Calculated properties

According to transition-state theory on ωB97M-V//r2SCAN+rVV10, the reaction O-H* + RuCpEt(CO)2 → O-RuEt(CO)2* + CpH (RuCpEt(CO)2 = dicarbonyl(cyclopentadienyl)(ethyl)ruthenium) on a-HfO2 slab with 6.7 surface OH per nm² (in-plane cell area 1.19 nm², pressure of the gas 10 Pa) (remark: not checked against measurements; one patch of a glass that a learned potential made) has a Arrhenius activation energy of desorption of the gaseous product (250 °C) of 0.72 eV and a log10 of the rate constant of desorption of the gaseous product in s⁻¹ (250 °C) of 10.5. According to transition-state theory on optB88-vdW//r2SCAN+rVV10, the reaction O-H* + Si(nPr)Cl3 → O-Si(nPr)Cl2* + HCl (Si(nPr)Cl3 = trichloro(propyl)silane) on a-SiO2 slab with 4.1 surface OH per nm² (in-plane cell area 1.45 nm², pressure of the gas 10 Pa) (remark: not checked against measurements; one patch of a glass that a learned potential made; the slab has a lower form) has a Arrhenius activation energy of desorption of the gaseous product (250 °C) of 0.46 eV and a log10 of the rate constant of desorption of the gaseous product in s⁻¹ (250 °C) of 10.7. According to transition-state theory on HSE06-D3(BJ)//r2SCAN+rVV10, the reaction [C4H11O3P]* + Ru(tmm)(CO)3 → [C4H11O3P]Ru(tmm)(CO)2* + CO (Ru(tmm)(CO)3 = tricarbonyl(trimethylenemethane)ruthenium) at a full inhibitor layer of butylphosphonic acid (bound by BuPO3H2 + OH* → PC4H10O3* + H2O; 4.5 per nm²) on hydroxylated monoclinic ZrO2(-111) with 4.5 bridging OH nm⁻² (in-plane cell area 1.33 nm², pressure of the gas 10 Pa) (remark: not checked against measurements; the reference layer relaxed to a lower form; the separated products may be too high; with estimated vibrations) has a Arrhenius activation energy of desorption of the gaseous product (250 °C) of 0.43 eV and a log10 of the rate constant of desorption of the gaseous product in s⁻¹ (250 °C) of 7.9. At the transition-state theory on optB88-vdW//r2SCAN+rVV10 level, the reaction CoCp(CO)2 → Co(C5H5)(CO)* + CO (CoCp(CO)2 = dicarbonyl(cyclopentadienyl)cobalt) on Cu2O(100) surface bearing 5.6 bridging OH groups per nm², representing the native oxide of copper (in-plane cell area 1.43 nm², pressure of the gas 10 Pa) (remark: not checked against measurements; a structure isn't fully relaxed) shows a Arrhenius activation energy of desorption of the gaseous product (250 °C) of 0.48 eV and a log10 of the rate constant of desorption of the gaseous product in s⁻¹ (250 °C) of 10.8. At the transition-state theory on ωB97M-V//r2SCAN+rVV10 level, the reaction N-H* + AlMe2(OiPr) → N-AlMe2* + iPrOH (AlMe2(OiPr) = isopropoxodimethylaluminium) on amorphous Si3N4 surface with 4.3 NH2 nm⁻² and 4.3 NH nm⁻² (in-plane cell area 1.16 nm², pressure of the gas 10 Pa) (remark: not checked against measurements; its edge-sharing tetrahedra may be unusually reactive; one patch of a glass that a learned potential made; the slab has a lower form) shows a Arrhenius activation energy of desorption of the gaseous product (250 °C) of 0.81 eV and a log10 of the rate constant of desorption of the gaseous product in s⁻¹ (250 °C) of 9.6. At the transition-state theory on ωB97M-V//r2SCAN+rVV10 level, the reaction OH* + PhCOOH → C7H5O2* + H2O (PhCOOH = benzoic acid) on a-Al2O3 slab with 7.2 surface OH per nm² (in-plane cell area 1.11 nm², pressure of the gas 10 Pa) (remark: not checked against measurements; one patch of a glass that a learned potential made; other bonds change too; the slab has a lower form; with estimated vibrations) shows a Arrhenius activation energy of desorption of the gaseous product (250 °C) of 0.29 eV and a log10 of the rate constant of desorption of the gaseous product in s⁻¹ (250 °C) of 12.9. At the transition-state theory on optB88-vdW//r2SCAN+rVV10 level, the reaction C4H9S* + NH3 → BuSH + NH2* at a full inhibitor layer of butanethiol (bound by BuSH → C4H9S* + ½ H2; 6.1 per nm²) on pristine Cu(111) (in-plane cell area 1.48 nm², pressure of the gas 10 Pa) (remark: r2SCAN+rVV10 missed its lab check on layers' densities and losses) shows a Arrhenius activation energy of desorption of the gaseous product (250 °C) of 0.82 eV and a log10 of the rate constant of desorption of the gaseous product in s⁻¹ (250 °C) of 10.4. At the transition-state theory on rev-vdW-DF2//r2SCAN+rVV10 level, the reaction O-H* + Mo(NMe2)4 → O-Mo(NMe2)3* + HNMe2 (with further changes of bonds; Mo(NMe2)4 = tetrakis(dimethylamido)molybdenum) on a-Ta2O5 slab with 4.7 surface OH per nm² (in-plane cell area 1.27 nm², pressure of the gas 10 Pa) (remark: not checked against measurements; one patch of a glass that a learned potential made; other bonds change too; the path was followed in a higher electronic state; the slab has a lower form; with estimated vibrations) shows a Arrhenius activation energy of desorption of the gaseous product (250 °C) of 0.65 eV and a log10 of the rate constant of desorption of the gaseous product in s⁻¹ (250 °C) of 7.7. At the transition-state theory on rev-vdW-DF2//r2SCAN+rVV10 level, the reaction O-H* + Hf(NMe2)4 → O-Hf(NMe2)3* + HNMe2 (Hf(NMe2)4 = tetrakis(dimethylamido)hafnium) at a full inhibitor layer of pyridine (bound by pyridine + H* → C5H6N*; 1.4 per nm²), less one molecule per cell, on amorphous TiO2 with 4.1 OH per nm² (1.46 nm² cell, gas at 10 Pa) (remark: not checked against measurements; one patch of a glass that a learned potential made; with estimated vibrations) shows a Arrhenius activation energy of desorption of the gaseous product (250 °C) of 1.13 eV and a log10 of the rate constant of desorption of the gaseous product in s⁻¹ (250 °C) of 7.1.